Simulation summary

r2SCAN gives BaCu3O4 in Cmmm (-2.25% uniaxial strain along [100]) (remark: doubtful: the run may have ended in a false, metastable or unconverged electronic or spin state) a density of states within about 0.2 eV of the Fermi level of 0.364 states/eV per atom.

HSE06 gives CrMoFe2As4 (chromium molybdenum iron arsenide) in #6 a density of states within about 0.2 eV of the Fermi level of 0.182 states/eV per atom, a spin polarisation near the Fermi level of 55.12 % and a largest spin moment on one atom of 3.292 μB.

LDA predicts that Ca6In2O in Fm-3m (+2% biaxial strain in the (110) plane) has a density of states within about 0.2 eV of the Fermi level of 1.071 states/eV per atom.

PBEsol predicts that HfPt8 in I4/mmm has a density of states within about 0.2 eV of the Fermi level of 0.906 states/eV per atom.

r2SCAN-L predicts that the Ag-Cu-In compound Ag2CuIn4 in #12 (at a pressure of 3 GPa) has a density of states within about 0.2 eV of the Fermi level of 0.361 states/eV per atom.

r2SCAN predicts that Ga2TeS in #123 (at a pressure of 2 GPa) has a density of states within about 0.2 eV of the Fermi level of 0.319 states/eV per atom and a mean Fermi velocity of 9.409 10⁵ m/s.

r2SCAN predicts that SrRh2O6 (strontium rhodium oxide) in #162 (remark: doubtful: the average over energy may be far from the value at the Fermi level itself, and can even change the other way) has a density of states within about 0.2 eV of the Fermi level of 0.486 states/eV per atom.

mBEEF predicts that the Au-Ag-Bi compound AuAg2Bi4 in #12 has a density of states within about 0.2 eV of the Fermi level of 0.391 states/eV per atom.

LDA gives Hg2Ga3AlIn2 in Immm a density of states within about 0.2 eV of the Fermi level of 0.351 states/eV per atom.

r2SCAN gives Hf3FeIr2 in P4/mmm (-2.4% biaxial strain in the (001) plane) (remark: doubtful) a density of states within about 0.2 eV of the Fermi level of 0.600 states/eV per atom.

BEEF-vdW predicts that the Ta-Rh compound Ta4Rh in #87 (biaxial ε∥ = -1.5%, (001) plane) has a density of states within about 0.2 eV of the Fermi level of 0.697 states/eV per atom.

r2SCAN gives the Nb-Co-Al compound Nb2Co3Al3 in #99 (+2.25% strain along the [110] axis, no transverse cell relaxation) a density of states within about 0.2 eV of the Fermi level of 0.681 states/eV per atom, an energy relative to the unstrained cell of 6.441 meV/atom and a uniaxial stress, positive in tension of 6.856 GPa.

PBEsol gives the Ta-Rh compound TaRh5 in #65 (biaxial ε∥ = +1%, (010) plane) a density of states within about 0.2 eV of the Fermi level of 0.810 states/eV per atom, an energy relative to the unstrained cell of 3.878 meV/atom and a mean in-plane stress, positive in tension of 4.314 GPa.

SCAN predicts that Co2AgCuAl6 in P3m1 (at 12 GPa) has a density of states within about 0.2 eV of the Fermi level of 0.318 states/eV per atom.

LDA predicts that LaRhSi2 (lanthanum rhodium silicide) in #63 (under uniaxial strain of +2% in the [010] direction) has a density of states within about 0.2 eV of the Fermi level of 0.560 states/eV per atom.

PBEsol gives BiO2 (bismuth oxide) in #141 a density of states within about 0.2 eV of the Fermi level of 0.251 states/eV per atom, a shear modulus (Hill average) of 19.70 GPa, a Young's modulus (Hill average) of 55.84 GPa, an energy relative to the C2/c structure of 66.43 meV/atom and a Poisson's ratio (Hill average) of 0.417.

r2SCAN gives ZrNiGeAs in #129 a density of states within about 0.2 eV of the Fermi level of 0.601 states/eV per atom, a spin polarisation near the Fermi level of -56.17 % and a largest spin moment on one atom of 0.280 μB.

r2SCAN predicts that the Pt-Fe-Pd compound Pt2FePd in #44 has a density of states within about 0.2 eV of the Fermi level of 0.758 states/eV per atom, a mean Fermi velocity of 4.114 10⁵ m/s, a spin polarisation near the Fermi level of -46.31 % and a largest spin moment on one atom of 3.385 μB.

LDA (VWN) gives SbNiF6 in #148 (at a pressure of 1.5 GPa) a density of states within about 0.2 eV of the Fermi level of 0.330 states/eV per atom, a spin polarisation near the Fermi level of -70.80 % and a largest spin moment on one atom of 1.413 μB.

r2SCAN gives the Co-Nb compound CoNb6 in #139 (under uniaxial strain of +0.75% in the [001] direction) a density of states within about 0.2 eV of the Fermi level of 1.048 states/eV per atom, an energy relative to the unstrained cell of 0.519 meV/atom and a uniaxial stress, positive in tension of 1.351 GPa.

PBEsol+D3(BJ) predicts that Sb4SeTe5 in #44 (at a pressure of 4.5 GPa) has a density of states within about 0.2 eV of the Fermi level of 0.621 states/eV per atom.

SCAN+rVV10 predicts that the Mg-Zr-Pt-Ga compound MgZrPt4Ga2 in #38 (biaxial ε∥ = +1%, (001) plane) has a density of states within about 0.2 eV of the Fermi level of 0.332 states/eV per atom.

optB88-vdW predicts that WGaP (tungsten gallium phosphide) in #5 has a density of states within about 0.2 eV of the Fermi level of 0.292 states/eV per atom.

rev-vdW-DF2 predicts that Sn2PtTe6 in P-3m1 (-3.6% biaxial strain in the (10-10) plane, other dimensions held) has a density of states within about 0.2 eV of the Fermi level of 0.517 states/eV per atom and a mean in-plane stress, positive in tension of -5.389 GPa.